Calculated properties

compound & symmetry & method & formation energy [eV/atom] \\
\hline
ordered Ba$_{0.5}$Ca$_{0.5}$Pd & Amm2, orthorhombic & DFT-r2SCAN & -0.59 \\